DFT results

transition-state theory on HSE06-D3(BJ)//r2SCAN+rVV10 run on monolayer h-BN, reaction HfCl4 → HfCl3* + Cl* (dissociative adsorption), slab area 1.35 nm² per cell (remark: r2SCAN+rVV10 missed its lab check on barriers; the saddle may be that of another motion) finished: base-10 logarithm of the forward reaction rate constant (s⁻¹) from the adsorbed complex at 300 °C = -12.7, base-10 logarithm of the forward reaction rate constant (s⁻¹) from the adsorbed complex at 400 °C = -9.1
r2SCAN meta-GGA run on columbium, vacancy-mediated niobium self-diffusion, path: a nearest-neighbour hop (remark: an unconfirmed saddle; the same calculation in PBEsol missed its lab check) finished: migration volume (positive if pressure raises the barrier) = -0.3 Å3, strain derivative of the migration barrier for biaxial strain in the (110) plane (tensile positive), minimum over orientations = -82 meV/%, rate of change of the diffusion barrier with equibiaxial tensile strain in the (110) plane, highest value over orientations = 85 meV/%, slope of the hopping barrier versus tensile strain for uniaxial loading along [100] = 1 meV/%
rev-vdW-DF2 run on CH₃C(O)NCH₂* dissociation to CH₃C(O)NCH* + H* at the (111) surface of copper finished: C-H bond length in the transition state (breaking bond) = 1.76 Å, abs(ν_imag) at the TS, rigid slab = 942 cm⁻¹, q_ads(TS), net Bader charge = -0.76 e, zero-point energy contribution to the forward activation barrier = -0.18 eV
r2SCAN + T-matrix and Boltzmann transport run on zinc-blende Ge₀.₅Si₀.₅ (F-43m, no. 216), point defect Pt_Si, ordered model, charge q = 0, n_def = 1×10²⁰ cm⁻³ (remark: this method missed its lab check; rough, as its electronic state depends on the k-points; the real, disordered material conducts heat much less well; rough, as an atom is too loosely held to be harmonic) finished: mean inverse phonon lifetime at 0.5 THz from defect-induced force-constant changes alone = 2300 ns⁻¹, mean inverse phonon lifetime at 1 THz from defect-induced force-constant changes alone = 51 ns⁻¹, mean inverse phonon lifetime at 1.5 THz from defect-induced force-constant changes alone = 36 ns⁻¹, mean inverse phonon lifetime at 2 THz from defect-induced force-constant changes alone = 33 ns⁻¹, mean inverse phonon lifetime at 3 THz from defect-induced force-constant changes alone = 73 ns⁻¹, mean inverse phonon lifetime at 4 THz from defect-induced force-constant changes alone = 80 ns⁻¹